hexagonal Sr₃BiN [P6₃/mmc, No. 194] was studied in r²SCAN, where its formation energy equals -1.1 eV/atom.
tetragonal ZrSnTe [P4/nmm, No. 129] was studied in r²SCAN, where its formation energy equals -0.8 eV/atom.